Computed values

Within r2SCAN+rVV10, C10H5BrO3 (space group P-1) is found to have a mean Bader charge on carbon atoms of 0.29 e, a mean Bader charge on hydrogen atoms of 0.13 e, a mean Bader charge on oxygen atoms of -1.19 e and a mean Bader charge on bromine atoms of -0.02 e.

Within r2SCAN+U, Ba3Mn2HfO9 (space group P63/mmc) is found to have a distance to the convex hull of 3 meV atom⁻¹, a ρ of 7.04 g/cm³ and a spin-orbit-corrected formation energy per atom of -2.954 eV atom⁻¹.

Within DFT-r2SCAN, KInF3 (space group C2/m) is found to have an effective hole mass parallel to b of 0.94 m_0 and a hole effective mass along c of 4.3 m_0.

Within DFT-r2SCAN, YMg2Ag3 (space group P4/mmm) is found to have an Y 4d electron count per atom (filled states) of 2.3, a barycentre of the filled part of the Y 4d band referenced to the Fermi energy of -1.87 eV, an Ag 4d electron count per atom (filled states) of 9.8 and a barycentre of the filled part of the Ag 4d band referenced to the Fermi energy of -5.25 eV.

Within DFT-r2SCAN, La4MgAgZn2 (space group R-3m) is found to have a nearest-neighbour bond length d(La–Ag) of 3.20 Å, a nearest-neighbour bond length d(La–Zn) of 3.21 Å and a nearest-neighbour bond length d(La–Mg) of 3.35 Å.

strontium germanate (space group R-3) was studied in r2SCAN shifted to the HSE06 gap, where its absorption threshold for vertical transitions at α = 1 μm⁻¹ equals 5.86 eV, its calculated excess of the optical onset over the energy gap equals 0.57 eV, its absorption threshold for vertical transitions at α = 10 μm⁻¹ equals 6.23 eV, its coefficient of direct absorption for 589 nm light equals 0.00 per μm and its theoretical maximum power conversion efficiency of a 0.5 μm thick solar cell from direct absorption equals 0.0 %.

Mn6FeIr (space group P4/mmm) was studied in DFT-r2SCAN, where its ε2 at 3 eV excluding the intraband (Drude) term equals 20 and its ε2 at 5 eV excluding the intraband (Drude) term equals 8.7.

Sr6P3O2 (space group I4/mmm) was studied in r2SCAN+rVV10, where its unscreened plasma frequency equals 1.42 eV, its RMS Fermi velocity equals 1.99 ×10⁵ m/s, its ρ0 × λ equals 51.1 ×10⁻¹⁶ Ω m², its lowest plasma frequency ωp equals 0.53 eV, its maximum plasma frequency equals 1.70 eV and its resistivity–mean free path product along the best axis equals 36.0 ×10⁻¹⁶ Ω m².

Within r2SCAN+rVV10, FrKBr2 (space group R-3m) is found to have an enthalpy of formation of -1.95 eV atom⁻¹.

Within r2SCAN+rVV10, PdN2F3 (space group C2/m) is found to have a shortest N–N bond length of 1.09 Å and a nearest-neighbour bond length d(Pd–F) of 1.87 Å.

CaNi2Ga2 (space group P4/nmm) was studied in DFT-r2SCAN, where its shear elastic modulus equals 23.8 GPa, its elastic modulus equals 66.0 GPa, its lateral contraction ratio ν equals 0.39, its ρ equals 6.01 g/cm³, its K equals 97.1 GPa and its A^U equals 2.1.

Within DFT-r2SCAN, TlCu6O8Br (space group Fm-3m) is found to have a mean atoms-in-molecules (AIM) basin volume for Tl of 13.8 Å3, a mean atoms-in-molecules (AIM) basin volume for Cu of 10.3 Å3, a mean atoms-in-molecules (AIM) basin volume for Br of 31.4 Å3 and a mean atoms-in-molecules (AIM) basin volume for O of 10.9 Å3.

La8Sb5Se (space group I-4) was studied in r2SCAN+rVV10, where its main component Vzz of the EFG tensor at Se equals 6.36 ×10²¹ V/m² and its EFG asymmetry (Se) equals 0.00.

LaYAl4 (space group F-43m) was studied in DFT-r2SCAN, where its real dielectric function ε1(633 nm) equals -4.0 and its optical dielectric constant (imaginary part, 633 nm) equals 28.

Within DFT-r2SCAN, Nb2PdPt6 (space group C2/m) is found to have a lightness (L*) of 81, a redness (a*) of 2, a b* coordinate in CIELAB colour space of -2 and a CIELAB chroma of 2.

Within DFT-r2SCAN, La2Sb2O7 (space group P1) is found to have a valence-band separation Ev1 − Ev2 of 0.87 eV.